At the HSEsol level, LuCuIn3 (I4mm) shows a density of electronic states g(E) within roughly 0.2 eV on either side of the Fermi level of 0.194 states/eV per atom.
At the LAK level, NbWCuAl3 (R3m) shows a density of electronic states g(E) within roughly 0.2 eV on either side of the Fermi level of 0.276 states/eV per atom.
At the DFT-LDA level, NbMo2Si6 (C222) (biaxial ε∥ = +1%, (001) plane) shows a density of electronic states g(E) within roughly 0.2 eV on either side of the Fermi level of 0.286 states/eV per atom.
According to LAK, GeSbTe3 (P21/m) (remark: doubtful) has a density of electronic states g(E) within roughly 0.2 eV on either side of the Fermi level of 0.519 states/eV per atom.
According to r2SCAN+SOC, BaNiSn3 (I4mm) (biaxial ε∥ = -1%, (001) plane) has a density of electronic states g(E) within roughly 0.2 eV on either side of the Fermi level of 0.339 states/eV per atom, a strain energy of 1.888 meV atom⁻¹ and a mean in-plane normal stress in the tension-positive convention of -1.256 GPa.
At the GGA-PBEsol level, Hf2ZrRh (P4/mmm) (under uniaxial strain of -1.6% in the [110] direction) shows a density of electronic states g(E) within roughly 0.2 eV on either side of the Fermi level of 0.890 states/eV per atom, a mean carrier speed at the Fermi energy of 3.570 10⁵ m/s, a strain energy of 2.181 meV atom⁻¹ and an applied uniaxial stress (σ > 0 for tension) of -2.199 GPa.
According to r²SCAN, Zn2Y (Fd-3m) has a density of electronic states g(E) within roughly 0.2 eV on either side of the Fermi level of 0.578 states/eV per atom, a ħω_p (directional average) of 4.199 eV and a directionally averaged resistivity–mean free path product of 14.55 10⁻¹⁶ Ω m².
At the GGA-PBEsol level, HfNb2TaC4 (P2/m) shows a density of electronic states g(E) within roughly 0.2 eV on either side of the Fermi level of 0.335 states/eV per atom, a GH of 215.3 GPa, a VRH-averaged elastic modulus E of 524.0 GPa, a Hill-averaged Poisson ratio of 0.217, a longitudinal sound speed in the polycrystalline material of 7.378 km/s and a vt (polycrystal) of 4.436 km/s.
According to GGA-PBEsol, NbCo2 (Immm) has a density of electronic states g(E) within roughly 0.2 eV on either side of the Fermi level of 1.346 states/eV per atom, a mean carrier speed at the Fermi energy of 2.438 10⁵ m/s, a spin polarization near EF of -40.48 % and a max. atomic spin moment ms of 0.871 μ_B.
According to r²SCAN, HfTi4Mn (C2/m) has a density of electronic states g(E) within roughly 0.2 eV on either side of the Fermi level of 0.739 states/eV per atom.
At the optB88-vdW level, ZrZnAl2 (P4/mmm) (at the lattice parameters of ZrAuAl2) shows a density of electronic states g(E) within roughly 0.2 eV on either side of the Fermi level of 0.261 states/eV per atom.
According to r²SCAN, NbW (P4/nmm) has a density of electronic states g(E) within roughly 0.2 eV on either side of the Fermi level of 0.581 states/eV per atom, a mean carrier speed at the Fermi energy of 7.432 10⁵ m/s, a GH of 91.55 GPa, a VRH-averaged elastic modulus E of 243.6 GPa, an elastic modulus C11 of 406.4 GPa and an elastic modulus C12 of 163.7 GPa.
At the r2SCAN+SOC level, orthorhombic Ag3Sn (under uniaxial strain of +1.5% in the [010] direction) shows a density of electronic states g(E) within roughly 0.2 eV on either side of the Fermi level of 0.249 states/eV per atom, a strain energy of 1.004 meV atom⁻¹ and an applied uniaxial stress (σ > 0 for tension) of 0.927 GPa.
At the MS2 level, WZnAl2 (I-4m2) shows a density of electronic states g(E) within roughly 0.2 eV on either side of the Fermi level of 0.137 states/eV per atom.
At the GGA-PBEsol level, NbVFe (Imma) (+1.2% biaxial strain in the (010) plane) shows a density of electronic states g(E) within roughly 0.2 eV on either side of the Fermi level of 1.389 states/eV per atom, a strain energy of 4.990 meV atom⁻¹ and a mean in-plane normal stress in the tension-positive convention of 4.659 GPa.
According to AM05, AgAl7 (P4/mmm) (remark: doubtful) has a density of electronic states g(E) within roughly 0.2 eV on either side of the Fermi level of 0.376 states/eV per atom.